DFT results

## ordered Hf0.5Zr0.5O2 (Pc), La–H defect pair (La_Hf–H_i), polar orthorhombic phase, Hf and Zr in alternate (001) planes, charge -1, spin 1/2, about C1 symmetry, nucleus: Zr with 7 O at 2.03 to 2.30 Å, 3.53 Å from the atom with the most spin
HSE06 hybrid DFT results
remark: not checked against measurements; this charge is never the stable one; the sign means little, as η is near 1
quadrupole interaction constant eQV_zz/h for zirconium-91: 21.8 MHz
EFG asymmetry parameter η: 0.99

## monoclinic ZrO2 (P21/c), Cl on O's site next to interstitial O, charge -2, spin 1/2, on the O site with 3 Zr at a mean 2.09 Å, about C1 symmetry, nucleus: Zr with 6 O at 2.11 to 2.28 Å and 1 Cl at 2.48 Å, with the most spin
PBEsol on HSE06 geometries results
remark: not checked against measurements
quadrupole interaction constant eQV_zz/h for zirconium-91: -24.2 MHz

## zircon (ZrSiO4), Y substituting for Zr (Y_Zr), charge 0, spin 1/2, about C1 symmetry, nucleus: Zr with 8 O at 2.06 to 2.31 Å, 2.13 Å from the atom with the most spin
r2SCAN on HSE06 geometries results
remark: the defect's images may have set the spin's place
quadrupole interaction constant eQV_zz/h for zirconium-91: -23.0 MHz
local spin population from Voronoi analysis: -0.013 electrons

## m-HfO2, Sn–Zr defect pair (Sn_Hf–Zr_Hf), charge -1, spin 1/2, about C1 symmetry, nucleus: Zr with 7 O at 2.02 to 2.27 Å, part of the defect, 3.87 Å from the atom with the most spin
DD-PBE0 on HSE06 geometries results
remark: this charge is never the stable one
quadrupole interaction constant eQV_zz/h for zirconium-91: -26.8 MHz
local spin population from Voronoi analysis: 0.017 electrons